DFT results

## AlCrLa$_3$S$_7$ (space group P6$_3$), neutral O interstitial, 24-atom host supercell
hybrid DFT (HSE06) results
remark: doubtful
calculated largest spacing between adjacent energy levels near the Fermi level: 1.812 eV

## SrNi4P2, (001) film, about 9 Å thick (on the ordered crystal's own axes)
DFT (PBEsol) results
work function Φ: 3.66 eV